When LiHg2GaTe4 (space group #121) is calculated with PBEsol+D3(BJ), the calculated bandgap is 0.8 eV.

When a (010) slab of ordered Ga0.2Al0.8As0.2Sb0.8 (space group #44) (10.7 Å thick layer) is calculated with DFT-HSE06, the calculated bandgap is 1.2 eV.

We ran HISS+SOC on SnPtO4 (space group #109) and found that its calculated bandgap is 3.8 eV.

When HfCrP (space group #189) is calculated with HSE03, the calculated bandgap is 0.0 eV.

When Mg2PbF6 (space group #162) is calculated with HSEsol, the calculated bandgap is 6.6 eV.

In the lab, MoAl2 (phase not stated) shows a band gap of 0 eV (metallic, no gap). When MoAl2 (space group #63) is calculated with r2SCAN+D3(BJ), the calculated bandgap is 0.0 eV.

When a (0001) slab of ordered Sn0.5Ge0.5 (space group #194) (slab thickness 21.2 Å, H-passivated) is calculated with DFT-r2SCAN (remark: doubtful: the gap is so narrow that the bands may be crossed or inverted), the calculated bandgap is 0.1 eV.

Experiment gives bulk Fe (phase not stated) a band gap of 0 eV (a metal, no gap). We ran BEEF-vdW on a (001) slab of A15 Fe (11.6 Å thick layer) and found that its calculated bandgap is 0.0 eV.